DFT results

Task: estimate the r²SCAN result for Sc replacing La in MgLa2MoO6 (space group R-3, no. 148) (sublattice concentration 1/6).
Answer: lattice constant a 5.617 Å, lattice constant c 13.61 Å, mean distance from the doped site to its 3 nearest neighbours 2.112 Å and change in volume per atom -1.240 %

Task: estimate the HSE result for a ScBiS3(100) slab (space group P21/m, no. 11) (slab thickness = 18.3 Å).
Answer: electron affinity 5.91 eV

Task: estimate the vdW-DF-cx result for the (11-20) surface of IrRh2Pt (space group R-3m) (8.1 Å film).
Answer: work function 4.70 eV

Task: estimate the HSE06+D3(BJ) result for a neutral S antisite on the Sb site (site 2 of 2) in Bi2Sb2STe5 (space group Cm, no. 8) (30 atoms per supercell) (remark: doubtful: the moment doesn't fit the electron count, so bands are partly filled on this k-mesh).
Answer: calculated widest gap near the Fermi level 0.476 eV, calculated gap between filled and empty levels 0.000 eV, net spin moment of the cell 0.500 μB and largest spin moment on one atom 0.118 μB

Q: What does HSE06+D3(BJ) give for a neutral Pt antisite on the Se site (site 1 of 4) in TaPt3Se8 (space group P-3m1, no. 164) (36 atoms per supercell)?
A: The density of states within about 0.4 eV of the Fermi level is 0.168 states/eV per atom.

Q: What does r²SCAN give for a neutral vacancy on the P sublattice in RhAgP2O8 (space group C2/m, no. 12) (36-atom cell, μi = μi(pure element)) (remark: doubtful: it includes the strain energy of another functional's geometry)?
A: The defect formation energy is 9.60 eV.

Q: What does HSE give for a neutral vacancy on the Mg sublattice in MgPt5Ag2 (space group C2/m, no. 12) (32 atoms per supercell)?
A: The density of states within about 0.4 eV of the Fermi level is 0.471 states/eV per atom.

Task: estimate the GGA-PBEsol result for a neutral vacancy on the Nb sublattice in Ta2Nb (space group I4/mmm, no. 139) (in the niobium-rich limit, using a cell of 27 atoms).
Answer: defect formation energy 3.27 eV

Task: estimate the r²SCAN result for Al5As2Sb3 (space group Cm).
Answer: volume 26.7 Å³/atom

Q: What does vdW-DF3-opt1 give for a CsCl-type YAl(110) slab (slab thickness = 5.0 Å)?
A: The density of states within about 0.2 eV of the Fermi level is 0.797 states/eV per atom.

Task: estimate the GAM result for N replacing O in Zr3NbO (space group R-3m, no. 166) (sublattice concentration 1/7).
Answer: density of states within about 0.4 eV of the Fermi level 0.752 states/eV per atom

Q: What does HISS give for a Na4CdAs2(11-20) slab (space group R-3m, no. 166) (slab thickness = 5.1 Å) (remark: doubtful: it includes the strain energy of another functional's geometry)?
A: The surface energy is 0.32 J/m2.